| compound | space group | case | functional | result |
|---|---|---|---|---|
| Mg6AuIn3 | P21/m, No. 11 | Mössbauer signal from 197Au nuclei | DFT-r2SCAN | Au Mössbauer ΔEQ 0.74 mm/s; EFG tensor eigenvalue Vzz for Au 6.87 ×10²¹ V/m²; η of the EFG at Au 0.29 |
| Au2RuBr6 | C2/c, No. 15 | Mössbauer signal from 197Au nuclei | r2SCAN+rVV10 | Au Mössbauer ΔEQ -3.10 mm/s; EFG tensor eigenvalue Vzz for Au -28.9 ×10²¹ V/m²; η of the EFG at Au 0.23 |
| Rb6Au4F | P4/mnc | 197Au Mössbauer spectrum | DFT-r2SCAN | Au Mössbauer ΔEQ -1.81 mm/s; EFG tensor eigenvalue Vzz for Au -16.2 ×10²¹ V/m²; η of the EFG at Au 0.56 |
| Y3IrAgAuIn3 | P-6 | 197Au Mössbauer spectrum | DFT-r2SCAN | Au Mössbauer ΔEQ 3.41 mm/s; EFG tensor eigenvalue Vzz for Au 32.1 ×10²¹ V/m²; η of the EFG at Au 0.00 |
| AuRuF6 | C2/m, No. 12 | Mössbauer signal from 197Au nuclei | r2SCAN+rVV10 | Au Mössbauer ΔEQ -0.72 mm/s; EFG tensor eigenvalue Vzz for Au -6.64 ×10²¹ V/m²; η of the EFG at Au 0.41 |
| Zr3IrAu2Al3 | P-62m, No. 189 | Mössbauer signal from 193Ir nuclei | DFT-r2SCAN | Ir Mössbauer ΔEQ -2.05 mm/s; EFG tensor eigenvalue Vzz for Ir -13.3 ×10²¹ V/m²; η of the EFG at Ir 0.00 |
| Ba2AuZn | P4/mmm, No. 123 | Mössbauer signal from 197Au nuclei | DFT-r2SCAN | Au Mössbauer ΔEQ -1.01 mm/s; EFG tensor eigenvalue Vzz for Au -9.53 ×10²¹ V/m²; η of the EFG at Au 0.00 |
| La3Mg3Ir2Pd | P-62m, No. 189 | Mössbauer signal from 193Ir nuclei | DFT-r2SCAN | Ir Mössbauer ΔEQ 2.64 mm/s; EFG tensor eigenvalue Vzz for Ir 17.1 ×10²¹ V/m²; η of the EFG at Ir 0.00 |
| MnNi2Ir | I-4m2, No. 119 | Mössbauer signal from 193Ir nuclei | DFT-r2SCAN | Ir Mössbauer ΔEQ 0.08 mm/s; EFG tensor eigenvalue Vzz for Ir 0.51 ×10²¹ V/m²; η of the EFG at Ir 0.00 |
| SrIrSi | Cmce, No. 64 | Mössbauer signal from 193Ir nuclei | DFT-r2SCAN | Ir Mössbauer ΔEQ 5.03 mm/s; EFG tensor eigenvalue Vzz for Ir 29.2 ×10²¹ V/m²; η of the EFG at Ir 0.87 |
| HoIrGe2 | Immm, No. 71 | Mössbauer signal from 193Ir nuclei | DFT-r2SCAN | Ir Mössbauer ΔEQ -2.52 mm/s; EFG tensor eigenvalue Vzz for Ir -15.1 ×10²¹ V/m²; η of the EFG at Ir 0.72 |
| VFeCoIr | Pmmm | 193Ir Mössbauer spectrum | DFT-r2SCAN | Ir Mössbauer ΔEQ -1.69 mm/s; EFG tensor eigenvalue Vzz for Ir -11.0 ×10²¹ V/m²; η of the EFG at Ir 0.04 |
| CsAuUTe3 | Cmcm, No. 63 | Mössbauer signal from 197Au nuclei | r2SCAN+rVV10 | Au Mössbauer ΔEQ -0.53 mm/s; EFG tensor eigenvalue Vzz for Au -5.00 ×10²¹ V/m²; η of the EFG at Au 0.15 |
| Sr3Ir2Sn2 | Pbcm | 193Ir Mössbauer spectrum | DFT-r2SCAN | Ir Mössbauer ΔEQ 4.64 mm/s; EFG tensor eigenvalue Vzz for Ir 26.2 ×10²¹ V/m²; η of the EFG at Ir 0.98 |
| K2AuSbCl6 | P1 | 197Au Mössbauer spectrum | r2SCAN+rVV10 | Au Mössbauer ΔEQ -3.98 mm/s; EFG tensor eigenvalue Vzz for Au -37.3 ×10²¹ V/m²; η of the EFG at Au 0.21 |
| ScRhPtAu | Pmmm, No. 47 | Mössbauer signal from 197Au nuclei | DFT-r2SCAN | Au Mössbauer ΔEQ -1.06 mm/s; EFG tensor eigenvalue Vzz for Au -10.0 ×10²¹ V/m²; η of the EFG at Au 0.07 |
| K3PbIrO6 | R-3c, No. 167 | Mössbauer signal from 193Ir nuclei | DFT-r2SCAN | Ir Mössbauer ΔEQ -4.38 mm/s; EFG tensor eigenvalue Vzz for Ir -28.4 ×10²¹ V/m²; η of the EFG at Ir 0.00 |
| BaIrO3 | P63mc, No. 186 | Mössbauer signal from 193Ir nuclei | DFT-r2SCAN | Ir Mössbauer ΔEQ 4.04 mm/s; EFG tensor eigenvalue Vzz for Ir 26.2 ×10²¹ V/m²; η of the EFG at Ir 0.00 |
| Ca2AuSn | Amm2 | 197Au Mössbauer spectrum | DFT-r2SCAN | Au Mössbauer ΔEQ 4.04 mm/s; EFG tensor eigenvalue Vzz for Au 38.1 ×10²¹ V/m²; η of the EFG at Au 0.00 |
| Zr3Rh2Au3 | P-62m, No. 189 | Mössbauer signal from 197Au nuclei | DFT-r2SCAN | Au Mössbauer ΔEQ 3.10 mm/s; EFG tensor eigenvalue Vzz for Au 29.1 ×10²¹ V/m²; η of the EFG at Au 0.14 |
| AuSb2Te | R-3m | 197Au Mössbauer spectrum | r2SCAN+rVV10 | Au Mössbauer ΔEQ 0.67 mm/s; EFG tensor eigenvalue Vzz for Au 6.34 ×10²¹ V/m²; η of the EFG at Au 0.00 |
| CaAuZnAl2 | Imm2, No. 44 | Mössbauer signal from 197Au nuclei | DFT-r2SCAN | Au Mössbauer ΔEQ -1.17 mm/s; EFG tensor eigenvalue Vzz for Au -10.5 ×10²¹ V/m²; η of the EFG at Au 0.57 |
| Rb2IrF6 | P-3m1, No. 164 | Mössbauer signal from 193Ir nuclei | DFT-r2SCAN | Ir Mössbauer ΔEQ 6.79 mm/s; EFG tensor eigenvalue Vzz for Ir 44.0 ×10²¹ V/m²; η of the EFG at Ir 0.00 |
| Sc3IrGa3Ge2 | P-62m, No. 189 | Mössbauer signal from 193Ir nuclei | DFT-r2SCAN | Ir Mössbauer ΔEQ 0.64 mm/s; EFG tensor eigenvalue Vzz for Ir 4.13 ×10²¹ V/m²; η of the EFG at Ir 0.00 |